Calculated properties

An O atom (bonded to 1 In, 2 Ga and 1 Zn; 2.70 Å from the defect) at an O vacancy (charge 0; the missing O was bonded to 2 Ga and 1 Zn; nearest metals Ga at 1.3 Å, Zn at 1.9 Å, Ga at 2.5 Å, Ga at 3.1 Å and Zn at 3.4 Å) in amorphous form of InGaZnO4 was studied in LAK on r2SCAN geometries (remark: such values missed their lab check; a learned potential made the glass), where its quadrupole coupling C_Q of ¹⁷O equals 2.62 MHz.